First-principles data

Formula  Method  Remark  Nearest-neighbor H distance at the lowest-energy site [Å]  zad − z_top(clean) at the lowest-energy site [Å]  net Bader charge at the lowest-energy adsorption site [e]  Size of the adatom's Hirshfeld spin moment at its lowest-energy binding site [μB]
single Zn adatom on Si(100)-(2×1), with one OH and one H on each dimer, and every OH on the same side of the row  r2SCAN+rVV10  the adatom is only metastable, as it can react with the surface  2.48  -0.95  0.14  0.00